First-principles data

Crystal, Symmetry, System, Functional, Remark, Mean first-shell distance at the V site [angstrom]
V2NiPt3Si2, "Pm, #6", -, DFT-PBE, -, 2.689
GeVCSn, "P3m1, #156", constrained to the GeSiCSn lattice, DFT-PBEsol, doubtful: the result may have an error that comes from the set-up or the analysis, 2.291